Simulation summary

A surface O atom (bonded to 2 Ir, and to Si of the adsorbate; 0.5 Å above the adsorbate-free surface's top heavy atom) beside reacted SiH4 (split into SiH2 (on Ir and O) and 2 × H (on Ir)) on O-covered Ir(111) (0.25 ML, fcc sites, 2×2) (at a coverage of 0.98/nm²) was studied in r2SCAN+rVV10 (remark: other products may be lower), where its shortest O–Ir bond length equals 2.16 Å, its maximum bond distance r_max(O–Ir) equals 2.22 Å and its O(surface)-Si(adsorbate) bond distance equals 1.68 Å.